First-principles data

reaction chain-C6* → CCCC* + C2* on Si-terminated tetragonal MoSi2(112), chain-C6: a chain of bare carbon atoms by RPBE//rev-vdW-DF2 (remark: not checked against measurements) => reaction energy with each species adsorbed separately 1.10 eV
bare W(110), reaction [C5H7O2]* + WCl5 → Cl* + [C5H7O2]WCl4* at a full inhibitor layer of acetylacetone (enol) (bound by Hacac → C5H7O2* + ½ H2; 2.7 per nm²), 1.48 nm² cell by r²SCAN+rVV10 (remark: not checked against measurements) => reaction energy with the products still adsorbed, referenced to the separated reactants -0.96 eV